Calculated properties

Task: estimate the r2SCAN+rVV10 with HSE06 band edges result for the rhombohedral Sr3P2O8(01-15)/tetragonal CuInS2(103) heterojunction.
Answer: valence offset (film less substrate) -3.33 eV and conduction offset (film less substrate) 3.02 eV